First-principles data

Calculations on Ti3Pt4 (I4/mmm) (under uniaxial strain of -0.8% in the [100] direction) with PBEsol (remark: without LO-TO splitting) yield a highest optical phonon frequency at Γ of 268 cm⁻¹.
With r2SCAN, we obtain for SrAl2Te4 (P4/nbm) (under biaxial strain of -3% in the (110) plane) an atomic volume of 32.4 A^3/atom.